First-principles data

Ca3Mg2Ag (P4/mmm, tetragonal) by mTASK -> DOS within ~0.4 eV of EF 0.590 states/eV per atom
Ag9ZnIn2 (P4/mmm, tetragonal) by HSE03 -> DOS within ~0.4 eV of EF 0.266 states/eV per atom
NiCu4Al2 (R3m, rhombohedral), Pd_{Cu} (site 1 of 4), Pd doping level: 25% by DFT (PBEsol) -> DOS within ~0.4 eV of EF 0.460 states/eV per atom
HfPdAgIn (F-43m, cubic), Cd_{In}, 1 of 8 replaced by DFT-LDA -> DOS within ~0.4 eV of EF 0.438 states/eV per atom
Ca2Au2AsSb (P3m1, trigonal) by HSE06 hybrid DFT -> DOS within ~0.4 eV of EF 0.042 states/eV per atom
In2Al2NAs3 (Amm2, orthorhombic), Va_{As}[0] (site 2 of 2), 32-atom supercell by r2SCAN meta-GGA -> DOS within ~0.4 eV of EF 0.082 states/eV per atom
Ta3WS6Se2 (Imm2), neutral Se vacancy, 24-atom cell by DFT-LDA -> DOS within ~0.4 eV of EF 0.358 states/eV per atom
Pt8Ga (I4/mmm, tetragonal), Ir_{Pt} (next to 2 Ga and 10 Pt), 1 of 24 replaced by r2SCAN meta-GGA -> DOS within ~0.4 eV of EF 0.923 states/eV per atom